Computed values

AlAgGeS4 (I-4, No. 82), -1% uniaxial strain along [001] | HSE (remark: doubtful) | electron effective mass m*: 0.86 m₀
In2Rh4HfSi (P4/mmm, No. 123) | optB88-vdW | heat of formation: -0.54 eV per atom
CoCu3 (Cmmm) | GGA-PBEsol | mass density: 9.357 g cm⁻³ | mean nearest-neighbour (NN) spacing: 2.445 Å | unit-cell parameter a: 5.045 Å | b: 7.181 Å | c lattice constant: 2.445 Å | average distance from the Cu site to its 12 nearest neighbors: 2.502 Å
CuSc3SiS7 (P63, No. 173) | MACE-MPA-0+D3(BJ) (machine-learned potential) | mean atomic volume: 17.7 Å3/atom
C7H4F2Se (P21/m) | HISS+SOC (remark: doubtful) | electron effective mass m*: 1.74 m₀
Sc2SrS3O (Cmc21, No. 36), +1.5% biaxial strain in the (001) plane | r²SCAN | elastic strain energy: 3.156 meV per atom | ⟨σ_∥⟩ (tension positive): 1.768 GPa
In2Cu2Pd3 (R-3m, No. 166) | DFT-LDA | calculated bandgap: 0.00 eV
Al2CoFe4 (R-3m, No. 166) | GGA-PBEsol | unit-cell parameter a: 3.962 Å | c lattice constant: 17.31 Å | mass density: 7.118 g cm⁻³ | mean nearest-neighbour (NN) spacing: 2.391 Å | smallest first-neighbour distance of aluminum: 2.436 Å | largest Al–ligand distance in the first coordination shell: 2.835 Å